Relaxed structures from a DFT study of interstitial N near the interface of SiO2 on Si3N4

They can include metastable forms and reference structures, such as a clean host or a free molecule. Learned potentials proposed many of the starting structures, and made any amorphous part.

A periodic cell (H11N82O75Si97, charge -1), relaxed in r2SCAN:
265
Lattice="11.3 0 0 0 11.3 0 0.0291 0.0511 25.4063" pbc="T T T"
O 6.306 10.172 0.141
Si 6.869 8.65 0.246
N 1.795 6.499 0.333
Si 3.208 9.767 0.311
O 10.497 10.61 0.315
O 8.987 5.928 0.366
N 10.717 7.883 0.407
Si 9.62 2.272 0.685
O 4.98 5.961 0.802
N 4.182 8.399 0.815
O 11.075 2.964 0.929
N 1.668 9.295 0.871
Si 1.142 2.029 1.055
Si 6.11 4.834 1.09
N 3.777 11.178 1.087
N 8.295 3.122 1.288
Si 3.471 3.846 1.31
Si 5.509 10.941 1.284
Si 10.01 6.636 1.402
N 6.264 1.07 1.611
O 2.554 2.55 1.649
N 5.08 3.54 1.721
N 9.254 0.887 1.827
N 6.63 7.991 1.831
Si 10.612 11.142 1.882
N 11.203 5.521 1.986
Si 1.523 6.151 1.953
Si 7.77 1.623 2.08
N 0.667 0.898 2.217
N 2.705 4.973 2.321
N 7.105 5.307 2.431
Si 5.031 8.44 2.378
Si 1.3 9.208 2.57
Si 5.514 2.185 2.723
Si 8.034 3.917 2.805
N 10.975 9.782 2.844
N 5.207 10.081 2.799
N 9.156 7.121 2.897
Si 3.754 11.042 2.88
Si 7.399 6.948 2.954
H 10.263 9.068 2.958
N 1.476 7.557 3.067
N 7.069 2.574 3.415
Si 10.984 4.62 3.441
H 3.629 6.911 3.483
N 2.382 10.2 3.494
N 4.302 1.286 3.617
N 0.884 3.43 3.731
N 9.498 3.846 3.724
N 4.416 7.505 3.694
Si 0.706 1.699 3.841
Si 2.387 4.252 3.842
H 9.718 1.843 4.121
N 10.47 1.273 4.473
Si 9.665 6.713 4.535
N 11.172 5.994 4.629
N 6.841 7.384 4.584
N 2.436 5.682 4.718
Si 1.351 6.925 4.72
N 1.965 1.145 4.902
N 3.44 3.53 4.98
Si 3.53 1.868 5.099
N 8.446 5.538 5.112
Si 1.905 10.714 5.095
Si 5.259 7.213 5.168
H 7.432 2.428 5.254
Si 9.046 4.002 5.457
N 0.344 10.392 5.661
Si 10.295 0.293 5.811
N 9.278 7.763 5.848
Si 7.799 6.832 5.928
N 8.115 2.672 5.978
Si 3.323 4.993 5.953
N 4.889 5.659 6.014
N 1.858 7.7 6.206
N 3.113 10.127 6.192
H 5.626 10.693 6.234
N 8.943 10.655 6.315
H 10.863 4.984 6.392
N 4.226 1.516 6.644
N 5.089 8.274 6.565
N 10.191 4.271 6.65
Si 3.371 8.513 6.793
Si 9.311 9.055 6.912
Si 4.377 11.099 6.87
N 10.758 0.804 7.348
N 2.281 5.154 7.348
Si 5.825 5.245 7.427
N 7.022 6.541 7.401
Si 0.38 10.602 7.374
Si 7.536 2.441 7.586
N 6.12 3.52 7.627
Si 1.825 6.775 7.732
N 7.736 9.133 7.798
Si 8.069 10.871 7.844
N 6.861 0.819 7.914
Si 6.352 8.122 7.884
N 10.782 9.25 7.939
Si 4.717 2.534 8.046
N 1.66 0.155 8.131
N 0.62 3.099 8.225
Si 10.284 3.729 8.236
N 3.175 7.66 8.308
Si 0.549 1.441 8.461
N 8.993 2.631 8.546
Si 1.969 4.027 8.599
N 4.308 10.765 8.582
N 3.306 3.079 8.843
N 4.92 5.513 8.834
N 0.571 6.925 8.917
Si 5.706 0.328 9.198
Si 0.249 8.58 9.301
Si 2.695 10.857 9.34
N 8.926 11.14 9.313
Si 4.295 6.977 9.436
N 10.202 4.832 9.546
N 5.612 8.11 9.478
N 5.158 1.835 9.635
H 5.256 4.934 9.595
Si 9.464 1.447 9.761
N 1.721 9.494 9.859
N 11.187 1.289 10.08
N 1.676 4.803 10.112
H 9.424 4.661 10.168
Si 0.215 5.712 10.171
N 6.445 10.618 10.312
Si 3.65 2.261 10.361
N 2.648 0.844 10.536
Si 8.011 11.196 10.772
H 8.76 7.073 10.936
N 10.884 8.684 10.875
Si 5.814 9.117 10.861
N 8.343 1.597 11.029
N 3.815 6.441 11.008
Si 1.06 0.919 11.32
Si 2.869 4.973 11.31
Si 1.145 9.225 11.466
N 3.63 3.444 11.652
Si 9.915 7.539 11.718
N 11.099 6.235 11.792
N 4.372 9.1 11.886
O 6.951 8.718 11.974
N 0.918 10.716 12.229
Si 3.685 7.565 12.302
O 1.275 2.076 12.438
N 1.968 7.982 12.417
N 8.487 10.843 12.389
Si 8.68 1.317 12.702
O 2.145 5.375 12.724
Si 1.062 6.573 12.917
O 5.464 4.553 13.072
Si 7.262 9.931 13.062
N 5.863 10.988 13.065
N 10.039 1.882 13.273
Si 4.248 3.462 13.31
N 9.493 8.143 13.268
Si 4.431 10.132 13.321
H 10.009 8.996 13.468
O 7.426 1.819 13.64
O 3.119 11.018 13.582
Si 0.248 1.983 13.724
N 4.565 6.945 13.742
O 4.828 2.043 13.761
Si 1.531 10.768 13.823
Si 5.91 5.843 13.949
O 7.356 6.646 13.879
Si 6.077 1.081 14.024
O 0.689 6.842 14.489
Si 8.307 7.865 14.48
O 0.827 0.672 14.583
O 3.236 3.797 14.591
N 7.415 9.343 14.683
O 1.239 9.429 14.679
N 0.595 3.29 14.783
N 4.689 9.434 14.9
Si 4.372 7.815 15.222
O 6.112 5.115 15.398
Si 1.36 8.006 15.425
O 6.136 0.413 15.523
Si 6.114 10.067 15.649
O 10.731 3.267 15.679
Si 2.066 3.387 15.664
O 2.879 7.572 15.756
O 9.078 7.644 15.893
O 5.466 7.35 16.35
O 2.439 1.922 16.354
O 1.615 4.462 16.846
Si 6.231 5.971 16.757
O 0.737 8.209 16.905
Si 10.441 2.343 17.008
O 10.395 5.704 16.999
O 8.882 1.948 17.082
O 0.076 1.056 17.229
Si 9.22 6.777 17.25
O 6.019 9.83 17.265
Si 1.673 0.901 17.398
O 7.716 6.149 17.388
O 1.921 10.567 17.464
Si 0.229 4.769 17.689
O 5.387 5.161 17.829
Si 1.173 9.246 18.091
O 10.811 3.394 18.192
O 6.949 0.645 18.384
Si 7.995 1.843 18.429
O 4.605 2.831 18.387
O 7.197 3.239 18.639
O 9.572 7.583 18.633
Si 5.854 10.793 18.559
O 11.063 9.741 18.729
O 4.431 0.228 18.773
O 2.22 1.495 18.816
Si 5.736 3.921 18.78
O 0.591 5.508 19.076
Si 3.79 1.662 19.155
O 2.039 8.413 19.223
Si 9.945 8.887 19.531
O 9.014 1.464 19.626
O 8.553 9.65 19.799
O 6.043 9.941 19.936
O 5.695 4.617 20.236
O 3.831 6.617 20.235
Si 2.517 7.546 20.531
Si 0.751 5.135 20.634
O 3.897 2.168 20.69
O 1.809 3.902 20.726
Si 7.36 9.91 20.871
O 10.591 8.772 21.037
Si 4.811 5.646 21.112
Si 8.962 1.036 21.181
O 1.391 6.54 21.18
O 10.659 4.672 21.385
O 7.649 0.099 21.501
Si 3.093 3.3 21.512
O 10.223 0.101 21.581
O 2.941 8.585 21.718
O 8.967 2.478 21.931
O 3.944 4.596 22.007
O 5.789 6.565 21.991
O 7.25 8.765 22.02
Si 10.822 9.994 22.113
O 1.097 10.311 22.362
Si 10.021 3.599 22.459
O 2.613 2.488 22.801
Si 6.804 7.444 22.879
O 11.241 2.701 23.005
Si 2.191 9.279 22.961
O 8.087 6.524 23.282
O 10.116 9.495 23.48
Si 1.367 2.95 23.683
O 9.276 4.324 23.707
O 1.419 4.632 23.766
O 1.292 8.196 23.78
O 3.67 6.575 23.998
O 3.213 9.898 24.069
Si 8.306 5.393 24.439
N 6.102 7.815 24.398
Si 2.532 5.525 24.566
H 9.521 1.829 24.724
O 1.476 1.877 24.897
O 6.892 4.803 25.02
Si 4.691 7.197 25.135
Si 9.957 9.291 25.071
O 3.358 4.261 25.166
O 8.44 8.904 25.345
Si 1.076 8.019 25.368

A periodic cell (H11N82O75Si97, charge -2, net moment 1 μB), relaxed in r2SCAN:
265
Lattice="11.3 0 0 0 11.3 0 0.0291 0.0511 25.4063" pbc="T T T"
O 6.32 10.155 0.131
Si 6.877 8.629 0.239
N 1.812 6.489 0.338
Si 3.221 9.747 0.293
O 10.506 10.596 0.317
O 9.001 5.915 0.364
N 10.732 7.872 0.421
Si 9.637 2.269 0.683
O 4.996 5.948 0.804
N 4.195 8.385 0.815
O 11.088 2.963 0.939
N 1.681 9.284 0.863
Si 1.156 2.025 1.041
Si 6.128 4.823 1.089
N 3.792 11.163 1.069
N 8.312 3.114 1.291
Si 3.486 3.839 1.305
Si 5.525 10.929 1.27
Si 10.023 6.623 1.401
N 6.282 1.059 1.604
O 2.568 2.542 1.637
N 5.096 3.53 1.719
N 9.272 0.88 1.826
N 6.64 7.977 1.83
Si 10.63 11.136 1.879
N 11.22 5.514 1.99
Si 1.542 6.144 1.955
Si 7.788 1.613 2.076
N 0.686 0.892 2.207
N 2.724 4.965 2.323
N 7.12 5.296 2.435
Si 5.044 8.432 2.376
Si 1.318 9.201 2.564
Si 5.531 2.175 2.716
Si 8.052 3.907 2.808
N 10.994 9.776 2.843
N 5.222 10.075 2.788
N 9.171 7.113 2.895
H 10.283 9.06 2.948
Si 3.769 11.036 2.866
Si 7.415 6.94 2.954
N 1.498 7.552 3.067
N 7.085 2.562 3.413
Si 11.003 4.616 3.445
H 3.646 6.91 3.496
N 2.4 10.196 3.485
N 4.317 1.28 3.609
N 0.903 3.426 3.734
N 9.516 3.845 3.729
N 4.434 7.506 3.701
Si 0.728 1.694 3.832
Si 2.407 4.249 3.845
H 9.74 1.842 4.119
N 10.491 1.264 4.459
Si 9.686 6.716 4.535
N 11.193 5.996 4.63
N 6.863 7.384 4.582
N 2.456 5.679 4.72
Si 1.375 6.926 4.723
N 1.988 1.142 4.894
N 3.462 3.529 4.981
Si 3.552 1.866 5.097
N 8.469 5.543 5.116
Si 1.932 10.711 5.09
Si 5.283 7.217 5.172
H 7.462 2.426 5.254
Si 9.07 4.008 5.463
N 0.371 10.385 5.655
Si 10.322 0.289 5.802
N 9.301 7.772 5.845
Si 7.823 6.84 5.928
N 8.141 2.677 5.978
Si 3.347 4.995 5.956
N 4.913 5.662 6.016
N 1.888 7.703 6.205
N 3.149 10.131 6.181
H 5.658 10.704 6.221
N 8.97 10.66 6.319
H 10.884 4.997 6.395
N 4.253 1.522 6.64
N 5.121 8.282 6.565
N 10.214 4.283 6.655
Si 3.403 8.52 6.792
Si 9.339 9.061 6.917
Si 4.412 11.106 6.865
N 10.794 0.812 7.327
N 2.312 5.163 7.353
Si 5.851 5.254 7.432
N 7.048 6.55 7.402
Si 0.41 10.605 7.369
Si 7.565 2.448 7.588
N 6.148 3.529 7.626
Si 1.858 6.785 7.739
N 7.768 9.14 7.803
N 6.89 0.828 7.91
Si 6.384 8.133 7.893
N 10.809 9.258 7.942
Si 8.1 10.88 7.857
N 1.696 0.159 8.114
Si 4.744 2.542 8.051
N 0.656 3.111 8.218
Si 10.317 3.739 8.242
N 3.208 7.673 8.307
Si 0.584 1.449 8.44
N 9.025 2.64 8.542
Si 2.002 4.038 8.611
N 4.346 10.771 8.575
N 4.953 5.532 8.838
N 3.34 3.093 8.85
N 0.601 6.936 8.919
Si 5.739 0.339 9.202
Si 0.28 8.591 9.31
Si 2.729 10.866 9.332
N 8.946 11.158 9.326
Si 4.332 6.999 9.444
N 5.648 8.133 9.484
N 5.19 1.847 9.635
N 10.24 4.839 9.553
H 5.281 4.95 9.601
Si 9.5 1.459 9.761
N 1.75 9.508 9.857
N 11.216 1.279 10.041
N 1.717 4.82 10.119
H 9.479 4.648 10.191
Si 0.253 5.724 10.183
N 6.483 10.646 10.323
Si 3.687 2.279 10.38
N 2.686 0.853 10.517
Si 8.049 11.232 10.805
N 10.916 8.695 10.881
Si 5.855 9.142 10.877
N 8.41 1.628 11.05
N 3.855 6.465 11.008
H 8.794 7.085 10.965
Si 1.085 0.92 11.284
Si 2.917 4.992 11.32
Si 1.179 9.244 11.475
N 3.687 3.473 11.664
Si 9.951 7.554 11.741
N 11.139 6.249 11.796
N 4.41 9.118 11.89
O 7.008 8.755 11.973
N 0.938 10.744 12.21
O 1.259 2.117 12.325
Si 3.717 7.584 12.31
N 2.002 8.003 12.42
N 8.536 10.889 12.42
Si 8.753 1.382 12.742
O 2.216 5.421 12.73
Si 1.098 6.584 12.929
O 5.559 4.589 13.053
Si 7.31 9.959 13.082
N 5.9 10.998 13.069
N 10.061 2.045 13.336
Si 4.339 3.507 13.336
N 9.528 8.169 13.287
Si 4.457 10.155 13.329
H 10.082 8.991 13.513
O 3.133 11.031 13.576
O 7.465 1.836 13.656
O 4.879 2.046 13.695
Si 0.312 2.166 13.695
N 4.592 6.966 13.747
O 7.391 6.696 13.842
Si 1.528 10.852 13.815
Si 5.959 5.882 13.945
Si 6.116 1.093 14.024
N 0.948 3.56 14.41
O 0.845 0.795 14.521
O 0.675 6.9 14.47
Si 8.338 7.883 14.499
O 3.47 3.867 14.686
N 7.446 9.365 14.699
O 1.19 9.508 14.656
N 4.717 9.453 14.901
Si 4.362 7.839 15.224
O 6.187 5.178 15.396
Si 1.328 8.077 15.4
O 6.155 0.431 15.527
Si 2.131 3.445 15.61
O 2.85 7.652 15.71
Si 6.136 10.086 15.659
O 9.059 7.637 15.923
O 10.797 3.397 16.16
O 2.404 1.922 16.283
O 5.398 7.353 16.389
O 1.67 4.43 16.846
Si 6.204 5.994 16.783
O 0.694 8.26 16.872
O 10.269 5.639 17.035
O 8.852 1.787 17.166
Si 10.397 2.276 17.226
Si 1.656 0.913 17.343
O 0.051 0.972 17.257
Si 9.188 6.762 17.29
O 6.028 9.838 17.274
O 1.937 10.572 17.423
Si 0.096 4.508 17.503
O 7.643 6.239 17.476
O 5.355 5.103 17.787
Si 1.167 9.273 18.061
O 4.635 2.757 18.374
O 6.852 0.652 18.482
Si 7.949 1.801 18.489
O 10.768 3.251 18.487
O 7.202 3.233 18.649
Si 5.809 10.756 18.594
O 9.567 7.606 18.651
O 11.075 9.76 18.749
O 4.371 0.155 18.817
O 2.213 1.5 18.765
Si 5.726 3.887 18.759
O 0.547 5.385 18.901
Si 3.769 1.627 19.139
O 2.048 8.421 19.17
Si 9.952 8.901 19.535
O 8.943 1.415 19.701
O 8.562 9.672 19.825
O 6.032 9.886 19.957
O 5.669 4.603 20.209
O 3.824 6.617 20.202
Si 0.687 5.066 20.447
Si 2.47 7.504 20.459
O 3.869 2.15 20.671
O 1.767 3.86 20.686
Si 7.353 9.886 20.886
O 1.329 6.482 21.022
O 10.594 8.778 21.047
Si 4.784 5.634 21.079
Si 8.92 1.009 21.248
O 10.628 4.635 21.321
Si 3.053 3.292 21.468
O 7.619 0.054 21.574
O 10.2 0.098 21.647
O 2.875 8.521 21.687
O 8.931 2.455 21.991
O 3.901 4.594 21.969
O 5.768 6.531 21.989
O 7.251 8.723 22.02
Si 10.817 9.986 22.129
Si 10.018 3.594 22.421
O 1.092 10.3 22.39
O 2.607 2.494 22.785
Si 6.793 7.407 22.866
Si 2.179 9.235 22.941
O 11.235 2.698 22.986
O 8.08 6.499 23.277
O 10.117 9.462 23.493
Si 1.358 2.947 23.66
O 9.306 4.326 23.7
O 1.411 4.624 23.786
O 1.283 8.16 23.778
O 3.676 6.562 24
O 3.22 9.844 24.05
Si 8.325 5.375 24.432
N 6.109 7.793 24.396
Si 2.537 5.511 24.562
H 9.542 1.827 24.721
O 1.472 1.876 24.883
O 6.912 4.784 25.025
Si 4.699 7.18 25.133
Si 9.966 9.273 25.08
O 3.377 4.256 25.164
Si 1.086 8.002 25.367
O 8.452 8.883 25.367

A periodic cell (H11N82O75Si97, charge -3), relaxed in r2SCAN:
265
Lattice="11.3 0 0 0 11.3 0 0.0291 0.0511 25.4063" pbc="T T T"
O 6.329 10.161 0.128
N 1.831 6.496 0.346
Si 6.894 8.64 0.253
Si 3.241 9.749 0.305
O 10.525 10.61 0.321
O 9.001 5.96 0.38
N 10.746 7.883 0.418
Si 9.667 2.28 0.687
O 5.008 5.949 0.8
N 4.213 8.389 0.815
O 11.126 2.971 0.91
N 1.699 9.289 0.865
Si 1.186 2.029 1.058
Si 6.143 4.832 1.107
N 3.806 11.169 1.067
N 8.346 3.138 1.278
Si 3.504 3.851 1.329
Si 5.537 10.939 1.273
Si 10.033 6.654 1.425
N 6.295 1.072 1.588
O 2.594 2.55 1.656
N 5.113 3.54 1.726
N 9.286 0.895 1.81
N 6.654 7.982 1.83
Si 10.646 11.153 1.892
N 11.235 5.54 1.984
Si 1.559 6.161 1.975
Si 7.801 1.634 2.057
N 0.703 0.899 2.205
N 2.735 4.976 2.334
N 7.141 5.314 2.434
Si 5.06 8.438 2.387
Si 1.341 9.213 2.58
Si 5.544 2.176 2.726
Si 8.08 3.928 2.807
N 11.013 9.787 2.842
N 5.239 10.084 2.782
N 9.184 7.171 2.893
Si 3.786 11.049 2.882
Si 7.427 6.957 2.982
H 10.296 9.08 2.974
N 1.522 7.564 3.081
N 7.107 2.577 3.379
Si 11.021 4.651 3.448
H 3.634 6.933 3.482
N 2.417 10.209 3.49
N 4.336 1.284 3.615
N 0.906 3.439 3.724
N 9.539 3.895 3.715
N 4.436 7.506 3.689
Si 0.738 1.704 3.845
Si 2.416 4.246 3.86
H 9.759 1.894 4.183
N 10.5 1.26 4.439
Si 9.699 6.783 4.546
N 11.195 6.033 4.616
N 6.843 7.429 4.585
N 2.446 5.665 4.741
Si 1.388 6.929 4.756
N 1.996 1.143 4.882
N 3.474 3.519 4.975
Si 3.563 1.855 5.137
H 7.542 2.528 5.111
N 8.469 5.626 5.054
Si 1.944 10.713 5.118
Si 5.261 7.226 5.184
Si 9.103 4.127 5.454
N 0.392 10.388 5.691
Si 10.331 0.271 5.783
N 8.156 2.829 5.868
Si 7.817 6.888 5.934
N 9.311 7.796 5.874
Si 3.348 4.968 5.976
N 4.89 5.681 6.007
H 5.598 10.664 6.007
N 1.886 7.671 6.249
N 3.118 10.127 6.213
N 8.97 10.648 6.215
H 10.87 5.146 6.481
N 5.081 8.28 6.568
N 4.201 1.488 6.67
N 10.196 4.426 6.695
Si 3.381 8.53 6.85
Si 4.481 11.088 6.844
Si 9.3 9.114 6.93
N 10.783 0.831 7.298
N 6.834 0.934 7.433
Si 7.475 2.472 7.396
N 2.331 5.086 7.385
Si 5.817 5.238 7.424
N 7.019 6.548 7.387
Si 0.394 10.635 7.422
N 6.067 3.539 7.545
Si 7.881 10.973 7.611
N 7.669 9.183 7.679
Si 1.875 6.718 7.767
Si 6.343 8.136 7.871
N 10.764 9.285 7.973
Si 4.768 2.451 8.144
N 1.618 0.191 8.304
N 0.574 3.132 8.289
Si 10.25 3.795 8.261
N 3.22 7.606 8.336
N 8.907 2.743 8.435
Si 0.479 1.47 8.499
N 4.302 10.581 8.475
Si 2.002 3.956 8.664
N 3.246 2.89 8.923
N 4.927 5.472 8.855
N 0.573 6.887 8.904
N 8.679 11.22 9.122
Si 0.253 8.543 9.289
Si 2.74 10.719 9.339
Si 9.257 1.49 9.548
Si 4.344 6.94 9.475
N 5.669 8.059 9.499
H 5.257 4.847 9.583
N 10.22 4.842 9.624
N 5.275 1.867 9.667
Si 5.05 0.227 9.752
N 1.739 9.388 9.815
N 10.9 1.236 9.96
N 1.762 4.835 10.148
Si 0.275 5.698 10.206
H 9.451 4.678 10.259
N 6.319 10.595 10.37
Si 3.411 2.115 10.546
N 3.516 0.326 10.587
Si 7.867 11.249 10.616
N 8.279 1.635 10.941
N 10.905 8.692 10.875
Si 5.878 9.043 10.894
H 8.802 7.048 11.042
O 1.755 2.001 11.13
N 3.896 6.461 11.065
Si 0.433 1.118 11.438
Si 2.96 4.968 11.365
Si 1.169 9.284 11.43
N 3.765 3.48 11.722
N 11.176 6.252 11.826
Si 9.986 7.546 11.754
O 7.061 8.7 11.982
N 4.491 9.09 11.967
N 0.95 10.816 12.145
N 8.603 10.813 12.168
Si 3.73 7.596 12.346
N 2.014 8.054 12.412
Si 8.93 1.228 12.456
N 10.574 1.682 12.619
O 2.268 5.468 12.77
Si 1.146 6.622 12.929
O 5.647 4.712 13.034
Si 7.403 9.973 12.988
N 6.027 11.063 13.072
Si 4.479 3.556 13.301
N 9.621 8.169 13.315
Si 4.564 10.223 13.317
H 10.206 8.974 13.523
O 7.897 1.702 13.641
O 3.215 11.072 13.563
O 5.271 2.218 13.705
Si 1.612 10.849 13.72
N 4.625 7.026 13.824
Si 6.413 1.157 13.982
Si 5.997 5.962 13.98
O 7.443 6.771 13.958
Si 11.3 2.051 14.133
N 0.891 3.389 14.305
O 0.883 0.699 14.525
O 0.803 6.917 14.507
Si 8.414 7.981 14.511
O 3.55 3.828 14.644
O 1.31 9.52 14.614
N 7.579 9.482 14.647
N 4.851 9.555 14.927
O 10.048 1.93 15.179
Si 4.474 7.945 15.272
Si 2.114 3.405 15.381
O 6.207 5.204 15.417
Si 1.444 8.123 15.396
O 6.375 0.548 15.51
Si 6.288 10.209 15.629
O 2.968 7.775 15.811
O 9.113 7.826 15.969
O 2.413 1.951 16.238
O 5.542 7.435 16.423
O 1.628 4.459 16.642
Si 10.205 1.961 16.753
O 10.497 5.853 16.839
Si 6.315 6.042 16.779
O 0.754 8.321 16.853
Si 9.307 6.854 17.236
O 0.082 1 17.301
Si 1.694 0.966 17.317
O 8.749 1.507 17.261
O 6.208 9.996 17.268
O 10.532 3.398 17.387
Si 0.197 4.686 17.372
O 7.812 6.207 17.398
O 1.982 10.626 17.453
O 5.493 5.194 17.848
Si 1.216 9.315 18.053
O 4.724 2.805 18.374
Si 7.985 1.813 18.616
O 7.304 3.286 18.648
Si 5.856 10.796 18.632
O 2.271 1.587 18.725
O 9.684 7.579 18.665
O 4.394 0.175 18.773
O 6.835 0.739 18.829
Si 5.819 3.93 18.77
O 11.12 9.779 18.757
O 0.416 5.072 18.934
Si 3.83 1.666 19.104
O 2.083 8.424 19.155
Si 10.008 8.906 19.541
O 9.056 1.553 19.797
O 8.592 9.644 19.801
O 6.05 9.851 19.956
O 5.727 4.6 20.241
O 3.832 6.583 20.196
Si 2.488 7.491 20.436
Si 0.685 4.986 20.5
O 3.916 2.153 20.653
O 1.798 3.828 20.722
O 1.302 6.455 20.896
Si 7.387 9.864 20.874
Si 4.818 5.632 21.089
O 10.633 8.783 21.055
Si 8.968 1.013 21.31
O 10.631 4.575 21.358
Si 3.107 3.27 21.487
O 7.675 11.332 21.561
O 10.254 0.099 21.659
O 2.869 8.47 21.69
O 3.937 4.585 21.971
O 5.778 6.558 21.984
O 7.296 8.709 22.013
O 8.945 2.418 22.129
Si 10.86 9.984 22.148
O 1.138 10.291 22.386
Si 10.042 3.564 22.515
O 2.66 2.472 22.797
Si 6.818 7.407 22.879
O 11.293 2.686 23.017
Si 2.205 9.212 22.955
O 8.093 6.474 23.27
O 10.15 9.468 23.5
Si 1.421 2.945 23.689
O 9.357 4.344 23.761
O 1.462 4.627 23.762
O 1.294 8.149 23.781
O 3.698 6.563 24.002
O 3.249 9.823 24.049
N 6.132 7.799 24.397
Si 8.339 5.387 24.467
Si 2.561 5.519 24.584
H 9.567 1.836 24.725
O 1.537 1.874 24.901
O 6.922 4.791 25.03
Si 4.719 7.189 25.142
Si 9.986 9.287 25.095
O 3.384 4.254 25.18
O 8.464 8.902 25.345
Si 1.101 8.008 25.381
